{"formula": "clean (111) surface of copper", "case": "surface Cu atom (bonded to 9 Cu, and to S of the adsorbate; 0.1 Å above the adsorbate-free surface's top heavy atom) beside intact adsorbed thiophene, adsorption density 1.14 nm⁻²", "xc": "PBEsol ΔSCF on r2SCAN+rVV10 geometries", "remark": "its lab check passed, but had no case like this", "Cu 2p3/2 core-electron binding energy (CEBE) from EF on a scale anchored to one measured line [eV]": 932.84, "ΔBE(Cu 2p3/2) vs. the substrate peak [eV]": 0.03}